RbKCl$_{2}$F$_{2}$ [Cmcm, No. 63] by hybrid DFT (HSE06) (remark: doubtful: it includes the strain energy of another functional's geometry) → formation energy referenced to the I4/mmm phases of RbClF and KClF 4.894 meV atom⁻¹